Computed values

Compound  Symmetry  System  Theory  Formation energy [eV]
Hf3Te  P1  neutral Te vacancy, 32-atom cell, Hf-rich growth conditions  PET-OMat-S (machine-learned potential)  1.5
ordered Ga0.125Al0.875N  Fmm2  neutral Al vacancy (site 3 of 4), 48-site supercell, all Δμ = 0 relative to the elemental phases  DFT (PBEsol)  8.2